crystal & symmetry & functional & ΔH_f [eV/atom] \\
\hline
hexagonal HgPb3Sn2 & P-62m & r²SCAN & 0.12 \\
orthorhombic ZnGa2SiN4 & Pmn21 & r²SCAN & -0.81 \\
Cd2SbI & Pna21 & r²SCAN+rVV10 & -0.27 \\
rhombohedral ZnGe2Se3 & R3m & r²SCAN+rVV10 & -0.36 \\